First-principles data

crystal; symmetry; functional; result
In4AlSb5; I-4; PBE; "mass per unit volume 5.177 g/cm³; average distance from each atom to its closest neighbor 2.786 Å; unit-cell edge length a 10.35 Å; unit-cell edge length c 6.552 Å; mean distance between the antimony site and the 4 closest atoms 2.838 Å"
Ca2LaTaO6; I4/m; PBEsol; "mass per unit volume 5.756 g/cm³; average distance from each atom to its closest neighbor 2.118 Å; unit-cell edge length a 5.810 Å; unit-cell edge length c 8.476 Å; mean distance between the lanthanum site and the 6 closest atoms 2.333 Å"
tetragonal NbCuCo2; P4/mmm, no. 123; PBEsol; "mass per unit volume 9.557 g/cm³; average distance from each atom to its closest neighbor 2.522 Å; unit-cell edge length a 3.776 Å; unit-cell edge length c 3.342 Å; mean distance between the niobium site and the 12 closest atoms 2.571 Å"
tetragonal TaO4; P4/mcc, no. 124; r²SCAN; "mass per unit volume 7.723 g/cm³; average distance from each atom to its closest neighbor 1.625 Å; unit-cell edge length a 4.427 Å; unit-cell edge length c 5.374 Å; mean distance between the oxygen site and the 5 closest atoms 2.101 Å"